Simulation summary

Calculations on Ti$_2$LaNaO$_6$ (P4/mmm) with r2SCAN meta-GGA yield a ΔH$_f$ of -3.38 eV/atom.

With HSE06 hybrid DFT, we obtain for monoclinic BiBaO$_3$ (C2/m) (+3% [001] uniaxial strain) a lattice parameter a of 10.66 Å, a lattice parameter b of 6.068 Å, a c-axis lattice parameter of 6.368 Å, a D$_{calc}$ of 7.883 g cm⁻³, an average nearest-neighbor distance ⟨d$_{NN}$⟩ of 2.258 Å and a shortest O nearest-neighbour distance of 2.104 Å. In experiments on BiBaO3 (perovskite, C2/m), a = 4.354 Å (pseudo-cubic cell parameter of monoclinic crystal, powder x-ray diffraction, on the paper's own axes). In experiments on unstrained BiBaO3 (orthorhombic), the density is 7.88 g/cm³.

With HSE06+D3(BJ), we obtain for CuO$_2$F (C222$_1$) (under biaxial strain of -3% in the (001) plane, other dimensions fixed) (remark: doubtful) a theoretical E$_g$ of 0.30 eV.

Calculations on Hf3Cr2In3 (Immm) with r2SCAN meta-GGA (remark: not the ground state) yield a D$_{calc}$ of 10.33 g cm⁻³, an average nearest-neighbor distance ⟨d$_{NN}$⟩ of 2.898 Å, a lattice parameter a of 4.241 Å, a lattice parameter b of 4.368 Å, a c-axis lattice parameter of 17.07 Å and a Cr-site bond length averaged over the 12 nearest neighbours of 2.943 Å.

Calculations on Cd$_3$Au$_2$Sc$_2$ (C2/m) with DFT-LDA (remark: doubtful: it includes the strain energy of another functional's geometry) yield a ΔH$_f$ of -0.49 eV/atom.

With MACE-MPA-0 (machine-learned potential), we obtain for tetragonal BaCaTa2O6 (P4/mmm) a C$_{44}$ of 32.86 GPa, a ν$_H$ of 0.346, a polycrystalline longitudinal elastic wave velocity v$_l$ of 5.717 km/s, an aggregate shear-wave velocity V$_S$ of 2.774 km/s and a Debye temperature from elastic constants of 389.4 K.

With HSE06 hybrid DFT, we obtain for In$_4$Pt$_3$IrSr$_2$ (P$\bar{4}$m2) a frequency of the lowest Γ-point optical mode (negative values denote imaginary frequencies) of 33.33 1/cm.

With DFT-LDA, we obtain for Cu$_2$Ag$_2$Pt$_3$ (C2/m) a N(E) within ~0.2 eV of E$_F$ of 0.500 states/eV per atom.

With GGA-PBEsol, we obtain for WLuCa$_2$O$_6$ (C2/m) a volume per atom of 12.7 Å^3/atom.

With r2SCAN meta-GGA, we obtain for Co$_5$MoTaW (Cm) (constrained to the WTaMoRu$_5$ lattice) (remark: doubtful) a N(E) within ~0.2 eV of E$_F$ of 0.609 states/eV per atom, a spin polarisation in the vicinity of the Fermi level of 32.98 % and a maximum local spin moment of 2.037 Bohr magnetons.

Calculations on Ca4HfPtO8 (P2/m) (-1.5% biaxial strain in the (010) plane) with GGA-PBEsol yield a volume per atom of 12.4 Å^3/atom.

Calculations on NiAu4 (I4/mmm) with r2SCAN meta-GGA yield a N(E) within ~0.2 eV of E$_F$ of 0.466 states/eV per atom.

Calculations on ReTiS$_4$ (P$\bar{3}$m1) (2 GPa) with rev-vdW-DF2 yield a magnetization M of 0.07 μB/atom.

Calculations on NiMnCo$_2$Fe$_6$ (I4mm) (ordering with I4mm symmetry, 57% of pairs unlike) with PET-OMat-S (machine-learned potential) yield a ΔH$_f$ of 0.01 eV/atom.

Calculations on Bi$_2$FeZr$_3$Hf$_3$ (P$\bar{6}$2m) with DFT-LDA yield a ΔH$_f$ of -0.37 eV/atom.

With HSE06 hybrid DFT, we obtain for Li2HgSiSSe3 (Cm) a D$_{calc}$ of 4.607 g cm⁻³, an average nearest-neighbor distance ⟨d$_{NN}$⟩ of 2.320 Å, a lattice parameter a of 7.993 Å, a lattice parameter b of 8.082 Å, a c-axis lattice parameter of 6.934 Å and a β angle of the conventional unit cell of 124.6 °.